DFT results

* tetragonal Ag5Y (space group P4/mmm): BEEF-vdW formation energy -0.10 eV/atom
* monoclinic ordered BeMgSe1.5S0.5 (space group Cm): r²SCAN formation energy -1.19 eV/atom
* rhombohedral Pt3Sn2Pb (space group R32): PET-OMat-S (machine-learned potential) formation energy -0.46 eV/atom
* tetragonal TiW2Ru5Al2 (space group P4/mmm): GGA-PBEsol formation energy -0.40 eV/atom